Within r2SCAN+rVV10, orthorhombic YScO₃(001) on a cubic Al(110) substrate (remark: this method missed its lab check) is found to have a film's static dielectric constant along the surface normal of 23.8.
Within r2SCAN+rVV10, orthorhombic ScAlN₂(100) on a cubic Au(111) substrate (remark: carriers leaked into the film; this method missed its lab check) is found to have a film's static dielectric constant along the surface normal of 10.5.
Within r2SCAN+rVV10, cubic MgAl₂O₄(100) on a cubic TiN(100) substrate (remark: this method missed its lab check) is found to have a film's static dielectric constant along the surface normal of 7.97.
Within r2SCAN+rVV10, tetragonal LaOBr(001) on a cubic Rh(100) substrate (remark: this method missed its lab check) is found to have a film's static dielectric constant along the surface normal of 11.1.
Within r2SCAN+rVV10, P4/nmm LaOF(001) on P-6m2 WC(10-10) (remark: this method missed its lab check) is found to have a film's static dielectric constant along the surface normal of 10.7.
orthorhombic LaLuO₃(100) on a cubic Al(110) substrate was studied in r2SCAN+rVV10 (remark: this method missed its lab check), where its film's static dielectric constant along the surface normal equals 25.6.
Within r2SCAN+rVV10, SiO₂(100) [P4₁2₁2] on a cubic Al(110) substrate (remark: this method missed its lab check) is found to have a film's static dielectric constant along the surface normal of 4.08.
tetragonal LaOF(100) on a 1L MoSe₂ substrate was studied in r2SCAN+rVV10 (remark: this method missed its lab check), where its film's static dielectric constant along the surface normal equals 15.0.
Fd-3m C(111) on Fm-3m NiSi2(111) was studied in r2SCAN+rVV10 (remark: this method missed its lab check), where its film's static dielectric constant along the surface normal equals 5.86.
Within r2SCAN+rVV10, Pnma SrHfO3(001) on Pm-3m NiAl(110) (remark: this method missed its lab check) is found to have a film's static dielectric constant along the surface normal of 26.4.
tetragonal ZrSiO₄(110) on a cubic RuAl(100) substrate was studied in r2SCAN+rVV10 (remark: this method missed its lab check), where its film's static dielectric constant along the surface normal equals 12.4.
Pca21 HfO2(100) on Im-3m Ta(100) was studied in r2SCAN+rVV10 (remark: this method missed its lab check), where its film's static dielectric constant along the surface normal equals 18.5.